theta-Al2O3 (C2/m), V_O–V_Al center, charge +2, spin 3/2, on the Al site with 4 O at a mean 1.77 Å and the O site with 3 Al at a mean 1.83 Å, about Cs symmetry, nucleus: Al with 6 O at 1.85 to 1.93 Å, part of the defect, 3.52 Å from the atom with the most spin
functional: DD-PBE0 on HSE06 geometries
remark: the ground state is unsure
aluminum-27 nuclear quadrupole coupling eQV_zz/h: -6.87 MHz
net spin within the atom's Voronoi cell: -0.023 electrons

wurtzite AlN, Al_N, charge -1, spin 1/2, about Cs symmetry, nucleus: Al with 3 N at 1.87 to 1.91 Å and 1 Al at 2.27 Å, 2.27 Å from the atom with the most spin, mean of 2 alike
functional: r2SCAN on HSE06 geometries
aluminum-27 nuclear quadrupole coupling eQV_zz/h: 2.68 MHz
net spin within the atom's Voronoi cell: 0.158 electrons